rev-vdW-DF2 gives a parallel bilayer of CdCl2 sliding from AbC AbC to AbC BcA stacking (sites lettered from the bottom, anions in capitals) (remark: not checked against measurements) a lattice parameter fixed to that of the isolated monolayer of 3.832 Å and a maximum interlayer shear stress for sliding out of AbC AbC stacking of 236 MPa. r²SCAN gives a CuInP2S6-type AgSbP2S6 monolayer (structural relaxation initialized in a polar state) (remark: not checked against measurements; it has no polar well) an a-axis lattice constant of 6.348 Å, a thickness d (outermost atomic plane to outermost atomic plane) of 3.40 Å and an electric potential of the vacuum above relative to the vacuum below of 0.002 V. r²SCAN+rVV10 gives a bilayer of BiTeBr (Br-Bi-Te from the bottom) on BiTeBr (Te-Bi-Br from the bottom) sliding from AbC AbC to AbC BcA stacking (sites lettered from the bottom, anions in capitals) (remark: not checked against measurements) a lattice parameter fixed to that of the isolated monolayer of 4.276 Å, a lone-BiTeBr-layer potential step magnitude on this lattice of 0.798 V, an interlayer binding energy (in AbC BcA stacking) of 11.84 meV/Å², a sliding barrier relative to AbC BcA stacking of 19.31 meV per unit cell, a sliding barrier per area (out of AbC BcA stacking) of 1.219 meV/Å² and a sliding barrier relative to AbC AbC stacking of 17.93 meV per unit cell. r²SCAN+rVV10 predicts that a bilayer of GaSe-type Ga2SeTe (Te-Ga-Ga-Se from the bottom) on ZrSe2 sliding from AbC AccA to AbC BaaB stacking (sites lettered from the bottom, anions in capitals, strained to a common lattice) (remark: not checked against measurements) has an a-axis lattice constant of 3.854 Å, a ZrSe2 layer strain (biaxial) of 1.65 %, a biaxial strain of the GaSe-type Ga2SeTe (Te-Ga-Ga-Se from the bottom) layer of -1.54 % and a magnitude of the electrostatic potential step across a lone GaSe-type Ga2SeTe layer on this lattice of 0.336 V. r²SCAN predicts that a CuInP2S6-type CuLaP2S6 monolayer (polar-start relaxation, P pointing down) (remark: not checked against measurements; another form is lower than the polar one) has an a-axis lattice constant of 6.323 Å, a thickness d (outermost atomic plane to outermost atomic plane) of 3.39 Å, an out-of-plane 2D polarization (positive upward) of 0.190 pC/m and an electric potential of the vacuum above relative to the vacuum below of 0.022 V. r²SCAN+rVV10 gives a parallel bilayer of GaSe-type AlSe on HfSe2 sliding from AbC AbbA to AbC BccB stacking (stacking order: bottom → top, anions: uppercase, in-plane lattices: strained to match) (remark: not checked against measurements) an a-axis lattice constant of 3.745 Å, a HfSe2 layer strain (biaxial) of -0.10 %, a biaxial strain of the GaSe-type AlSe layer of 0.09 %, a shift in the vacuum electrostatic potential step, Δ(V_above − V_below) of -59.9 mV, a switchable vertical polarization in 2D (half the absolute difference in areal dipole density between the two states) of 0.265 pC/m and an interlayer binding energy (in AbC AbbA stacking) of 15.88 meV/Å². optB86b-vdW predicts that a bilayer of H-WSTe (Te-W-S from the bottom) on H-WSTe (S-W-Te from the bottom) sliding from AbA BaB to AbA CbC stacking (anion positions in capital letters, lowest atomic plane first) (remark: not checked against measurements) has a lattice parameter fixed to that of the isolated monolayer of 3.343 Å. r²SCAN gives an α-In2Se3-type In2O3 monolayer (optimized from a polar initial structure, lower metal tetrahedrally and upper metal octahedrally coordinated) (remark: not checked against measurements; another form is lower than the polar one) an a-axis lattice constant of 3.386 Å, a thickness d (outermost atomic plane to outermost atomic plane) of 4.83 Å, a height of the central anion layer above the metals' mean position of 0.332 Å, an out-of-plane 2D polarization (positive upward) of -21.92 pC/m and an electric potential of the vacuum above relative to the vacuum below of -2.475 V. optB86b-vdW predicts that a bilayer of α-In2Se3-type Al2Te3 (fourfold side down) on α-In2Se3-type Al2Te3 (fourfold side up) sliding from AcBbA BaAcB to AcBbA CbBaC stacking (sites lettered from the bottom, anions in capitals) (remark: not checked against measurements) has a lattice parameter fixed to that of the isolated monolayer of 4.090 Å. r²SCAN+rVV10 gives a bilayer of SnSSe (S-Sn-Se from the bottom) on GaSe sliding from AbbA BcA to AbbA CaB stacking (stacking order: bottom → top, anions: uppercase, in-plane lattices: strained to match) (remark: not checked against measurements) an a-axis lattice constant of 3.744 Å, a GaSe layer strain (biaxial) of -0.19 %, an in-plane biaxial strain of the SnSSe (S-Sn-Se, bottom to top) layer of 0.21 %, a lone-SnSSe-layer potential step magnitude on this lattice of 0.302 V, a shift in the vacuum electrostatic potential step, Δ(V_above − V_below) of 67.7 mV and a switchable vertical polarization in 2D (half the absolute difference in areal dipole density between the two states) of 0.300 pC/m. r²SCAN+rVV10 predicts that a bilayer of BiTeI (I-Bi-Te from the bottom) on BiTeI (Te-Bi-I from the bottom) sliding from AbC AcB to AbC BaC stacking (sites lettered from the bottom, anions in capitals) (remark: not checked against measurements) has a lattice parameter fixed to that of the isolated monolayer of 4.352 Å, a lone-BiTeI-layer potential step magnitude on this lattice of 0.380 V, a shift in the vacuum electrostatic potential step, Δ(V_above − V_below) of -4.9 mV, a switchable vertical polarization in 2D (half the absolute difference in areal dipole density between the two states) of 0.021 pC/m, an interlayer cohesive energy of 12.56 meV Å⁻² and a barrier height along the sliding path of 16.54 meV per unit cell. r²SCAN+rVV10 predicts that a 3-layer stack of α-In2Se3-type In2S3 (fourfold side down) in AbBcA BcCaB CaAbC stacking (anion positions in capital letters, lowest atomic plane first) has a lattice parameter fixed to that of the isolated monolayer of 3.868 Å. LDA gives 2L-GeI2 (antiparallel, AbC AcB → AbC BaC sliding) (anion positions in capital letters, lowest atomic plane first) (remark: not checked against measurements) a lattice parameter fixed to that of the isolated monolayer of 4.137 Å, a shift in the vacuum electrostatic potential step, Δ(V_above − V_below) of -23.4 mV, a switchable vertical polarization in 2D (half the absolute difference in areal dipole density between the two states) of 0.103 pC/m, a barrier height along the sliding path of 17.58 meV per unit cell, an area-normalised energy barrier to interlayer sliding of 1.186 meV Å⁻² and an ideal interlayer shear strength of 255 MPa. optB86b-vdW gives a ZrSSe (S-Zr-Se from the bottom) on ZrS2 bilayer sliding from AbC AbC to AbC BcA stacking (stacking order: bottom → top, anions: uppercase, in-plane lattices: strained to match) (remark: not checked against measurements) an a-axis lattice constant of 3.680 Å, a shift in the vacuum electrostatic potential step, Δ(V_above − V_below) of -6.3 mV and a switchable vertical polarization in 2D (half the absolute difference in areal dipole density between the two states) of 0.028 pC/m. optB86b-vdW gives an antiparallel bilayer of CdI2-type ZnCl2 on PtS2 sliding from AbC AcB to AbC BaC stacking (stacking order: bottom → top, anions: uppercase, in-plane lattices: strained to match) (remark: not checked against measurements) an a-axis lattice constant of 3.542 Å, a shift in the vacuum electrostatic potential step, Δ(V_above − V_below) of -74.1 mV, a switchable vertical polarization in 2D (half the absolute difference in areal dipole density between the two states) of 0.328 pC/m and an interlayer shear strength τ_s out of AbC AcB stacking of 300 MPa. optB86b-vdW predicts that parallel bilayer WSi2N4 sliding AbBcBbA BcCaCcB → AbBcBbA CaAbAaC (sites lettered from the bottom, anions in capitals) (under +2% biaxial strain, stacking listed bottom to top, anions in uppercase) (remark: not checked against measurements) has an in-plane lattice constant held at that of the equally strained single layer of 2.967 Å, a shift in the vacuum electrostatic potential step, Δ(V_above − V_below) of -358.8 mV, a switchable vertical polarization in 2D (half the absolute difference in areal dipole density between the two states) of 1.588 pC/m, an ideal interlayer shear strength of 537 MPa, a 2D elastic tensor component C11 of one layer of 492.5 N/m and a 2D elastic tensor component C12 of one layer of 121.6 N/m. rev-vdW-DF2 predicts that a WSSe homobilayer with atomic sequence Se-W-S-S-W-Se from the bottom, on the sliding pathway from AbA BcB to AbA CaC (under -2% biaxial strain, stacking listed bottom to top, anions in uppercase) (remark: not checked against measurements) has an in-plane lattice constant held at that of the equally strained single layer of 3.169 Å, a shift in the vacuum electrostatic potential step, Δ(V_above − V_below) of 133.6 mV, a switchable vertical polarization in 2D (half the absolute difference in areal dipole density between the two states) of 0.592 pC/m, a 2D elastic tensor component C11 of one layer of 160.3 N/m and a 2D elastic tensor component C12 of one layer of 30.1 N/m. rev-vdW-DF2 predicts that a bilayer of BiTeCl (Te-Bi-Cl from the bottom) sliding from AbC AcB to AbC BaC stacking (anion positions in capital letters, lowest atomic plane first) (remark: not checked against measurements) has a lattice parameter fixed to that of the isolated monolayer of 4.250 Å, a shift in the vacuum electrostatic potential step, Δ(V_above − V_below) of 45.2 mV and a switchable vertical polarization in 2D (half the absolute difference in areal dipole density between the two states) of 0.200 pC/m. r²SCAN+rVV10 predicts that a bilayer of HfSSe (S-Hf-Se from the bottom) on GaSe sliding from AbbA BaC to AbbA CbA stacking (stacking order: bottom → top, anions: uppercase, in-plane lattices: strained to match) (remark: not checked against measurements) has an a-axis lattice constant of 3.720 Å, a GaSe layer strain (biaxial) of -0.84 %, an in-plane biaxial strain of the HfSSe (S-Hf-Se, bottom to top) layer of 0.89 %, a lone-HfSSe-layer potential step magnitude on this lattice of 0.071 V, a shift in the vacuum electrostatic potential step, Δ(V_above − V_below) of 18.8 mV and a switchable vertical polarization in 2D (half the absolute difference in areal dipole density between the two states) of 0.083 pC/m. optB86b-vdW gives a 0°-aligned GaSe bilayer with one layer shifting laterally from AbbA BccB to AbbA CaaC registry (under -2% biaxial strain, stacking listed bottom to top, anions in uppercase) (remark: not checked against measurements) an in-plane lattice constant held at that of the equally strained single layer of 3.698 Å, a shift in the vacuum electrostatic potential step, Δ(V_above − V_below) of 47.3 mV, a switchable vertical polarization in 2D (half the absolute difference in areal dipole density between the two states) of 0.210 pC/m, a 2D elastic tensor component C11 of one layer of 85.0 N/m and a 2D elastic tensor component C12 of one layer of 22.2 N/m. optB86b-vdW predicts that a HfSSe (S-Hf-Se from the bottom) on HfSe2 bilayer sliding from AbC AbC to AbC BcA stacking (stacking order: bottom → top, anions: uppercase, in-plane lattices: strained to match) (remark: not checked against measurements) has an a-axis lattice constant of 3.698 Å, a shift in the vacuum electrostatic potential step, Δ(V_above − V_below) of -56.4 mV and a switchable vertical polarization in 2D (half the absolute difference in areal dipole density between the two states) of 0.250 pC/m. LDA predicts that a bilayer of MoSiGeN4 (N-Ge-N-Mo-N-Si-N from the bottom) on WSi2N4 sliding from AbBcBbA BcCaCcB to AbBcBbA CaAbAaC stacking (stacking order: bottom → top, anions: uppercase, in-plane lattices: strained to match) (remark: not checked against measurements) has an a-axis lattice constant of 2.905 Å, a shift in the vacuum electrostatic potential step, Δ(V_above − V_below) of -232.5 mV, a switchable vertical polarization in 2D (half the absolute difference in areal dipole density between the two states) of 1.029 pC/m, a sliding barrier (out of AbBcBbA BcCaCcB stacking) of 13.75 meV per unit cell, a sliding barrier per area (out of AbBcBbA BcCaCcB stacking) of 1.881 meV/Å² and a sliding barrier (out of AbBcBbA CaAbAaC stacking) of 8.17 meV per unit cell. rev-vdW-DF2 gives a bilayer of WSiGeN4 (N-Si-N-W-N-Ge-N from the bottom) on WSiGeN4 (N-Ge-N-W-N-Si-N from the bottom) sliding from AbBcBbA BcCaCcB to AbBcBbA CaAbAaC stacking (anion positions in capital letters, lowest atomic plane first) (remark: not checked against measurements) a lattice parameter fixed to that of the isolated monolayer of 2.959 Å, a shift in the vacuum electrostatic potential step, Δ(V_above − V_below) of -337.4 mV, a switchable vertical polarization in 2D (half the absolute difference in areal dipole density between the two states) of 1.494 pC/m, an ideal interlayer shear strength of 516 MPa, a 2D elastic tensor component C11 of one layer of 506.7 N/m and a 2D elastic tensor component C12 of one layer of 146.4 N/m. optB86b-vdW predicts that 5L MoSe2 with AbA/CaC/BcB/CaC/AbA stacking (anion positions in capital letters, lowest atomic plane first) (remark: not checked against measurements) has a lattice parameter fixed to that of the isolated monolayer of 3.291 Å, a ΔV (top vacuum − bottom vacuum) of 0.0 mV and an out-of-plane 2D polarization (positive upward) of 0.000 pC/m.